We ran r2SCAN+rVV10 on an inhibitor layer of 1,2,4-triazole (bound by triazole + OH* → C2H2N3* + H2O) on a-SiO2 slab with 4.1 surface OH per nm² (1.45 nm² cell) (remark: this method missed its lab check on layers' densities and losses; one patch of a glass that a learned potential made; the full layer is unfavourable at 200 °C and 100 Pa; the slab has a lower form; this layer may not form) and found that its incremental reaction energy per molecule from 2.8 to 3.4 molecules per nm² is 0.70 eV and its incremental reaction energy per molecule from 3.4 to 4.1 molecules per nm² is 1.52 eV.
When an ordered monolayer of the phosphonic acid C6H7O3P (R-PO(OH)2 → RPO3* + H2, R = phenyl) on Cu(100) (clean surface) is calculated with rev-vdW-DF2 (remark: not checked against measurements; a small difference, which magnifies errors), the reaction energy ΔEr per molecule inserted into the monolayer (from 3.94 to 4.51 molecules/nm², negative if downhill) is 0.4 eV and the reaction energy ΔEr per molecule inserted into the monolayer (from 4.51 to 5.26 molecules/nm², negative if downhill) is 3.8 eV.
When an ordered monolayer of the carboxylic acid C7H6O2 (R-COOH → RCOO* + H*, R = phenyl, H* on a surface anion) on bare monoclinic HfO2(001) substrate is calculated with optB88-vdW on rev-vdW-DF2 geometries (remark: not checked against measurements; a small difference, which magnifies errors; at one density or more, includes a rearrangement of the surface), the reaction energy ΔEr per molecule inserted into the monolayer (from 2.53 to 3.79 molecules/nm², negative if downhill) is -2.6 eV.
We ran r2SCAN+rVV10 on an inhibitor layer of bis(dimethylamino)dimethylsilane (bound by SiMe2(NMe2)2 + H* → SiC4H12N* + C2H7N) on a-Al2O3 slab with 7.2 surface OH per nm² (1.11 nm² cell) (remark: this method missed its lab check on layers' densities and losses; one patch of a glass that a learned potential made; the full layer is bonded otherwise than a lone molecule; the slab has a lower form) and found that its incremental reaction energy per molecule from 0.9 to 1.8 molecules per nm² is -1.26 eV and its incremental reaction energy per molecule from 1.8 to 2.7 molecules per nm² is -0.48 eV.
When an inhibitor layer of hexanethiol (bound by HexSH → C6H13S* + ½ H2) on bare (0001) face of ruthenium (1.57 nm² cell) is calculated with optB88-vdW//r2SCAN+rVV10 (remark: r2SCAN+rVV10 missed its lab check on layers' densities and losses), the incremental reaction energy per molecule from 3.8 to 4.4 molecules per nm² is -2.62 eV, the incremental reaction energy per molecule from 4.4 to 5.1 molecules per nm² is -2.04 eV, the incremental reaction energy per molecule from 5.1 to 5.7 molecules per nm² is -2.10 eV and the incremental reaction energy per molecule from 5.7 to 6.3 molecules per nm² is 0.06 eV.
When an inhibitor layer of diethyl disulfide (bound by Et2S2 → 2 C2H5S*) on pristine TiN(100) (1.78 nm² cell) is calculated with optB88-vdW//r2SCAN+rVV10 (remark: r2SCAN+rVV10 missed its lab check on layers' densities and losses), the incremental reaction energy per molecule from 0 to 0.6 molecules per nm² is -2.76 eV, the incremental reaction energy per molecule from 0.6 to 1.1 molecules per nm² is -2.76 eV, the incremental reaction energy per molecule from 1.1 to 1.7 molecules per nm² is -2.84 eV and the incremental reaction energy per molecule from 1.7 to 2.2 molecules per nm² is -2.69 eV.
When an inhibitor layer of isopropanol (bound by iPrOH → C3H7O* + ½ H2) on bare W(110) (1.48 nm² cell) is calculated with rev-vdW-DF2//r2SCAN+rVV10 (remark: r2SCAN+rVV10 missed its lab check on layers' densities and losses), the incremental reaction energy per molecule from 4 to 4.7 molecules per nm² is -0.42 eV.